Computed values

Formula  System  Method  Remark  Result
reaction Rh(acac)(CO)2* → Rh(acac)(CO)* + CO* on Rh(111) precovered with 3.8 NH per nm²  1.57 nm² cell, acac: acetylacetonate  rev-vdW-DF2  this method missed its lab check on clean surfaces' barriers  Ea from the adsorbed reactant 0.40 eV; ETS relative to the gas-phase reactant -2.44 eV; transition-state energy relative to that on the clean surface, both referenced to the gas phase 0.59 eV
Al–Br bond cleavage in Al(CH₃CH(CH₂)CH₃)Br* to give Al(CH₃CH(CH₂)CH₃)* and Br* on Al-terminated Al₃Ti(110)  -  optB88-vdW//rev-vdW-DF2  the same calculation in rev-vdW-DF2 missed its lab check; the top lies below the separated reactants or products  Ea from the adsorbed reactant 0.14 eV
the reaction Mo(C6H6)* → Mo(cyclo[CCHCHCHCHCH])* + H* on Si-terminated tetragonal MoSi2(112) precovered with 9.7 Si per nm²  1.24 nm² cell  RPBE//rev-vdW-DF2  the surface itself rearranges; the layer rearranges into a lower form than its reference; the layer has a lower arrangement that the search missed; the barrier may be far too high, as the path may not begin at the reactant's lowest pose; counts from the reactant's rearranged layer; the top may be too high, as its layer is in a higher form than the reactant's; the barrier may be too low, as DFT didn't follow the whole path  Ea from the adsorbed reactant 1.59 eV; reverse barrier referenced to the products adsorbed separately 1.47 eV
reaction Ru(cod)(CO)3* → Ru(cyclo[CCH2CH2CHCHCH2CH2CH])(CO)3* + H* on Ru(0001)  cod: 1,5-cyclooctadiene  r2SCAN+rVV10//rev-vdW-DF2  the same calculation in rev-vdW-DF2 missed its lab check; a ligand is bound by another atom than usual  Ea from the adsorbed reactant 0.35 eV
the reaction Al(CH3CH(CH2)CH3)2(Me-amd)* → Al(CH3CH(CH2)CH3)(Me-amd)* + CH3CH(CH2)CH3* on Al/Sc-terminated Al3Sc(111)  Me-amd: N,N'-dimethylacetamidinate  r2SCAN+rVV10//rev-vdW-DF2  the same calculation in rev-vdW-DF2 missed its lab check  Ea from the adsorbed reactant 0.72 eV; ETS relative to the gas-phase reactant -0.89 eV
the reaction CH3NCH2* → CH3NCH* + H* on Si/Ti-terminated Ti5Si3(0001)  -  RPBE//rev-vdW-DF2  its magnetic state may differ from rev-vdW-DF2's; the program warned about an electronic state  Ea from the adsorbed reactant 0.47 eV; ETS relative to the gas-phase reactant -1.13 eV
the reaction SiCl3N(CH3)2* → SiCl2N(CH3)2* + Cl* on Si-terminated C54-TiSi2(111)  -  r2SCAN+rVV10//rev-vdW-DF2  the same calculation in rev-vdW-DF2 missed its lab check  Ea from the adsorbed reactant 0.95 eV; ETS relative to the gas-phase reactant 0.28 eV
reaction MoO2(acac)2* → MoO(acac)2* + O* on Mo(110) precovered with 3.4 C2H5 per nm²  1.75 nm² cell, acac: acetylacetonate  r2SCAN+rVV10//rev-vdW-DF2  the same calculation in rev-vdW-DF2 missed its lab check on clean surfaces' barriers  Ea from the adsorbed reactant 0.76 eV; ETS relative to the gas-phase reactant -4.97 eV
the reaction AlH(N(CH3)2)* → AlH* + N(CH3)2* on W(110)  -  r2SCAN+rVV10//rev-vdW-DF2  the same calculation in rev-vdW-DF2 missed its lab check  Ea from the adsorbed reactant 0.74 eV
MoOCl* dissociation to MoO* and Cl* on the Mo/N termination of β-Mo₂N(001)  -  optB88-vdW//rev-vdW-DF2  the same calculation in rev-vdW-DF2 missed its lab check; the saddle has no imaginary mode on a rigid slab  Ea from the adsorbed reactant 1.05 eV
the reaction SiClCH2CHCH2* → CH2CHCH2* + SiCl* on Si-terminated NiSi2(111)  -  optB88-vdW//rev-vdW-DF2  the same calculation in rev-vdW-DF2 missed its lab check  Ea from the adsorbed reactant 0.67 eV
the reaction CCHC* → CHC* + C* on Ni(111)  -  RPBE//rev-vdW-DF2  -  Ea from the adsorbed reactant 1.33 eV
the reaction CC(O)O* → CO2* + C* on Ir(111)  -  RPBE//rev-vdW-DF2  -  Ea from the adsorbed reactant 0.56 eV
splitting of CF₃C(O)CC(O)CF(O)O* into co-products CF₃C(O)CCO* and OCFO* on the (111) face of copper  -  optB88-vdW//rev-vdW-DF2  the same calculation in rev-vdW-DF2 missed its lab check  Ea from the adsorbed reactant 0.48 eV
reaction BC* → B* + C* on Si-terminated tetragonal WSi2(112)  -  r2SCAN+rVV10//rev-vdW-DF2  the same calculation in rev-vdW-DF2 missed its lab check; the surface itself rearranges  Ea from the adsorbed reactant 2.04 eV
bond cleavage in Ta(NH)Br₄* yielding TaNBr₄* + H* on ε-TaN(10-11) terminated by N atoms  -  rev-vdW-DF2  this method missed its lab check  Ea from the adsorbed reactant 0.95 eV